Q: What does binary-encounter-Bethe (BEB) theory on Hartree-Fock orbitals with an ωB97M-V threshold give for gaseous GeCl4(py) (name: tetrachloro(pyridine)germanium) (remark: not checked against measurements)?
A: The 100 eV total electron ionisation (EI) cross-section is 25.3 Å², the 200 eV total electron ionisation (EI) cross-section is 19.9 Å², the 500 eV total electron ionisation (EI) cross-section is 11.6 Å² and the 1000 eV total electron ionisation (EI) cross-section is 6.99 Å².

Q: What does r2SCAN + Boltzmann transport with a constant mean free path give for Ti₂Pd₃ (Cmcm) (crystal structure from r²SCAN, lattice constants ordered c < b < a) (remark: this method missed its lab check; the mean Hall coefficient's sign depends on the scattering that is assumed; the bands' parts of the mean Hall coefficient nearly cancel, so unequal scattering could change even its sign)?
A: The 295 K ordinary Hall coeff. (low field, B along a, − for electrons, + for holes) is 0.785 ×10⁻¹⁰ m³/C, the ordinary low-field Hall coefficient RH for B ∥ b at 295 K (negative for electrons) is 1.85 ×10⁻¹⁰ m³/C, the ordinary Hall coefficient R0 in the low-field limit (T = 295 K, H ∥ c, negative for electrons) is 0.904 ×10⁻¹⁰ m³/C and the directional mean of the ordinary Hall coefficient for ωcτ ≪ 1 at 295 K (RH < 0 for electrons) is 1.18 ×10⁻¹⁰ m³/C.

Q: What does harmonic transition-state theory on r2SCAN+rVV10//rev-vdW-DF2 give for Ru(cyclo-CH₂CHCHCHCHCH)(C₆H₆)* → Ru(C₆H₆)* + cyclo-CH₂CHCHCHCHCH* on Ru(0001) (remark: the same calculation in rev-vdW-DF2 missed its lab check on barriers; the barrier may be far too high, as the path may not begin at the reactant's lowest pose)?
A: The log10 of the forward rate constant in s⁻¹ at 200 °C is 1.7, the log10 of the forward rate constant in s⁻¹ at 300 °C is 4.0, the log10 of the forward rate constant in s⁻¹ at 400 °C is 5.5 and the log10 of the backward rate constant in site⁻¹ s⁻¹ at 300 °C and unit coverages is -0.4.

Task: estimate the r2SCAN on r2SCAN+rVV10 geometries result for a surface O atom (bonded to H and Si, and to Al of the adsorbate; donating an H bond to O; 1.5 Å below the adsorbate-free surface's top heavy atom) beside intact adsorbed Al(NMe2)3 on amorphous SiO2 with 4.1 OH per nm² (coverage 0.69 per nm²) (remark: one small patch, and a learned potential made the glass; the surface is metastable, as it has a lower form; at best metastable, as a reacted form is lower).
Answer: atoms-in-molecules (AIM) charge on O in the ground state -1.54 e and Q_Bader of O (final state, incl. core-hole charge) -0.94 e

Q: What does optB88-vdW//rev-vdW-DF2 give for the reaction Mo(N(CH3)2)3N* + H* → Mo(N(CH3)2)2N* + HN(CH3)2* on Mo/N-terminated β-Mo2N(001) (remark: this method puts whole depositions too far uphill)?
A: The reaction energy with each species adsorbed separately is -0.17 eV.

Task: estimate the PBE0-D3(BJ)//ωB97X-D3(BJ) result for the gas-phase ligand exchange Mo(N(CH3)2)4 + SiH2Cl2 → Mo(N(CH3)2)3Cl + SiH2ClN(CH3)2 (remark: not checked against measurements).
Answer: enthalpic barrier at 298 K from infinitely separated reactants along the singlet reaction path 26.2 kJ mol⁻¹

Task: estimate the r²SCAN result for Ge at the fcc Cu Σ5 (310)[001] symmetric tilt GB (0.81 nm² per solute atom) (remark: only its sign was checked against measurements).
Answer: Rice-Wang strengthening energy per solute atom (positive = strengthening, negative = embrittling), solute left at its as-cleaved site -0.56 eV and ΔW_sep (solute at its as-cleaved surface site) -0.11 J/m2

Q: What does r2SCAN+rVV10 give for one Ne atom in hydrogenated amorphous silicon carbonitride (a-SiCN:H, 21 at.% H, Si₄₆N₃₂C₂₆H₂₈ cell) (most stable location in one simulation box, center-to-nearest-atom distance in undisturbed glass: 2.34 Å, shortest contact: Ne···H 2.35 Å) (remark: not checked against measurements; the glass is a bond-switching model; bonds of the glass change; counted from a lower form of the glass)?
A: The solution energy E_sol (gas-phase reference, negative = bound) is -0.15 eV and the zero-point energy correction to the solution energy is 0.01 eV.

Task: estimate the r2SCAN+rVV10 result for a C atom (bonded to 3 H and N; one of 4 alike) of intact adsorbed SiMe2(NMe2)2 on clean (111) surface of iridium (adsorbate coverage of 0.98 per nm²).
Answer: shortest C–H bond length 1.09 Å, longest C–H bond length 1.10 Å, C-N bond distance 1.49 Å and vertical distance above the highest heavy atom of the adsorbate-free surface 2.9 Å

Task: estimate the GGA-PBEsol result for the band of the rock of SiH2 bonded to two Ge (one mode per cell) at the reacting site after the step SiH2(g) → SiH2* (at neighbouring atoms of two dimers in one row (bare Ge and bare Ge)) on pristine Si(001)(2×1) (computational cell 2.4 nm² in area) (remark: the product may have lower forms).
Answer: harmonic normal-mode frequency 372 cm^-1

Q: What does transition-state theory on rev-vdW-DF2//r2SCAN+rVV10 give for the reaction OH* + MeSH → SMe* + H2O (MeSH = methanethiol) on amorphous HfO₂ film surface with an areal OH density of 6.7/nm² (surface cell area 1.19 nm², p = 10 Pa) (remark: this method missed its lab check on sticking probabilities; an unconfirmed saddle; one patch of a glass that a learned potential made; the product isn't quite the equation's; the saddle may be that of another motion; with estimated vibrations)?
A: The log10 of the net turnover frequency in s⁻¹ at 150 °C, neglecting competing reactions is 1.6, the log10 of the net turnover frequency in s⁻¹ at 250 °C, neglecting competing reactions is 1.9, the log10 of the net turnover frequency in s⁻¹ at 350 °C, neglecting competing reactions is 1.8 and the log10 of the net turnover frequency in s⁻¹ at 450 °C, neglecting competing reactions is 1.7.

Q: What does ωB97X-D3(BJ) give for the reaction of ScCl₃ with CH₃OH to form Sc(CH₃O)Cl₂ and HCl in the gas phase?
A: The ΔrS(298 K, 1 bar) is 9.4 J/(mol K) and the ZPE contribution to the enthalpy of reaction is -11.1 kJ mol⁻¹.

Q: What does r2SCAN+rVV10 give for perovskite-type SrTiO₃ with 2 Al on the Ti sublattice and 1 vacancy on the O sublattice per 4 formula units (energetically most favorable arrangement found, stress-free cell (P4/mmm)) (remark: not checked against measurements)?
A: The average Sr bond length is 2.708 Å, the shortest bond distance involving strontium is 2.644 Å, the Sr-site ECoN is 10.9, the maximum deviation of strontium from its ideal crystallographic position is 0.00 Å, the average Al bond length is 1.834 Å and the shortest bond distance involving aluminum is 1.749 Å.

Task: estimate the LAK ΔSCF on r2SCAN geometries result for the metal atom (of those within 4 Å) whose 1s level changes most at interstitial H (charge +1) in low-density a-InGaZnO₄ (ρ = 5.53 g/cm³) (remark: not checked against measurements; a learned potential made the glass; without the cell's charged background, about 0.2 eV higher per unit of positive charge; some sites include a lasting rearrangement of the glass).
Answer: In 3d XPS binding-energy shift from the element's average in the defect-free film (mean over the 7 sites 5-fold coordinated by O) 0.38 eV and In 3d XPS binding-energy shift from the element's average in the defect-free film (mean over the 4 sites 6-fold coordinated by O) -0.02 eV

Task: estimate the PBEsol ΔSCF on r2SCAN+rVV10 geometries result for a surface Ru atom (bonded to 6 Al and 4 Ru, and to Cl of the adsorbate; level with the adsorbate-free surface's top heavy atom; one of 3 alike) beside reacted SiCl4 (split into Cl2Si (on Ru) and 2 × Cl (on Al and Ru)) on bare RuAl(110) (coverage 1.00 per nm²) (remark: its lab check passed, but had no case like this; its calibration, in a metal, may not carry over; other products may be lower).
Answer: binding energy of the Ru 3d5/2 photoemission line (zero at the Fermi level, calibrated using one measured line) 278.66 eV

Q: What does r²SCAN give for zinc segregated at the Ru(0001)∥Si-terminated 3C-SiC(111) coincidence interface (interfacial solute density of one atom per 0.76 nm², 4:3 surface cells in coincidence at 30°, SiC side strained by 1.4% and 1.4%) (remark: this method missed its lab check; an idealized interface, with no sites tried inside the SiC; includes a transfer of charge that parted faces wouldn't have)?
A: The Δ(2γ_int) per solute atom in the Rice-Wang model, solute on the SiC fracture surface (negative = embrittling) is -0.43 eV and the change in ideal work of separation per unit area on solute segregation, solute remaining on the SiC surface is -0.09 J/m2.

Q: What does ωB97M-V//ωB97X-D3(BJ) give for the gas-phase dissociative electron attachment e⁻ + GeCl3(SMe) → GeCl3 + SMe⁻ (remark: not checked against measurements)?
A: The thermodynamic threshold (T = 0 K) is 1.22 eV.

Q: What does ωB97M-V//ωB97X-D3(BJ) give for the gas-phase dissociative ionization e⁻ + Si(SiH3)F2 → Si(SiH3)F + F⁺ + 2 e⁻ (remark: not checked against measurements)?
A: The thermodynamic threshold (T = 0 K) is 22.70 eV.

Q: What does optB88-vdW//rev-vdW-DF2 give for Si-terminated IrSi(011) slab (axes b < a < c) carrying adsorbed CH₂NH (remark: the same calculation in rev-vdW-DF2 missed its lab check on binding energies)?
A: The harmonic Gibbs free energy of adsorption at 10 Pa and 200 °C is -0.25 eV, the harmonic Gibbs free energy of adsorption at 10 Pa and 300 °C is 0.03 eV and the harmonic Gibbs free energy of adsorption at 10 Pa and 400 °C is 0.30 eV.

Task: estimate the rev-vdW-DF2//PBE0-D3(BJ) result for the gas-phase reaction Co2Cl4 → 2 CoCl2 (remark: not checked against measurements; a ground state's spin is unsure).
Answer: ΔH_298 of dissociation 111.1 kJ mol⁻¹

Task: estimate the r2SCAN+rVV10 result for a vacancy of P beside a vacancy of P across the layer in free-standing monolayer phosphorene (remark: depends on the cell's size; not checked against measurements).
Answer: pairing energy (neutral pair from neutral constituents, energy cost of separating the pair) 1.05 eV

Q: What does harmonic transition-state theory on rev-vdW-DF2 give for the reaction cyclo[BBB]* → BBB* on Mo(321) (remark: this method missed its lab check on barriers)?
A: The log10 of the forward rate constant in s⁻¹ at 200 °C is 11.5, the log10 of the forward rate constant in s⁻¹ at 300 °C is 11.8, the log10 of the forward rate constant in s⁻¹ at 400 °C is 12.0 and the decadic logarithm of the backward rate coefficient in s⁻¹ at 300 °C is 9.3.

Q: What does ωB97M-V/SMD//B3LYP-D4 give for the aqueous oxidation of the Si-Ge bond of SiH2F-GeH3 (a cluster model of SiGe) by H2O2 (3 further explicit waters, etchant at 1 mol/L, multistep oxidation) (remark: this method missed its lab check; ωB97M-V's barriers for Ge and SiGe are far above those from measured etch rates)?
A: The Gibbs free energy barrier at 25 °C (largest rise from the reactants or any preceding minimum) is 85.7 kJ mol⁻¹, the log₁₀(k_TST/s⁻¹) per bond (25 °C, [etchant] = 1 M) is -2.2 and the dilute-limit log k at 25 °C (k = second-order Eyring rate constant per bond in M⁻¹ s⁻¹) is -2.2.

Task: estimate the scalar-relativistic r2SCAN result for a free pair of neutral oxygen and osmium atoms (lowest electronic state found, interaction energy divided by the bare nuclear Coulomb repulsion) (remark: not checked against measurements; lacks spin-orbit coupling, which matters here).
Answer: screening function at an interatomic distance of 0.8 Å 0.0133, screening function at an interatomic distance of 0.9 Å 0.00823, screening function at an interatomic distance of 1 Å 0.00489, screening function at an interatomic distance of 1.1 Å 0.00264, screening function at an interatomic distance of 1.2 Å 0.00112 and screening function at an interatomic distance of 1.3 Å 0.000131